First-principles data

Calculations on beta-KBiP₂Se₆ with GGA-PBE yield an E_f of -0.4 eV/atom. With r2SCAN+rVV10, we obtain for Cd₂In₂S₅ (space group #160) (spin-unpolarized) a volume per atom of 24 Å3/atom.